DFT results

WC run on trigonal Rb2LiCrI6 [No. 164] finished: hole eff. mass (directional harmonic avg.) = 0.864 m0, largest local magnetic moment (spin contribution) = 2.809 μB, magnetocrystalline anisotropy energy (positive for an easy axis) = 0.007 meV per atom, MAE density (easy axis if positive) = 0.031 MJ/m³, mL (most magnetic element) = 0.080 μB